Computed values

1. AgHg2InTe4 (space group I-42m), electron transport: HSE06+SOC highest power factor normalised by the relaxation time at 900 K with a Seebeck coefficient of magnitude no less than 100 microvolts per K 3.7 ×10¹⁰ W/(m K² s)
2. SrPt3Al2 (space group P6/mmm), electron transport: HSE06+SOC max. power factor/τ (T = 300 K) 1.4 ×10¹⁰ W/(m K² s), max. power factor/τ (T = 600 K) 1.9 ×10¹⁰ W/(m K² s), max. power factor/τ (T = 900 K) 2.8 ×10¹⁰ W/(m K² s)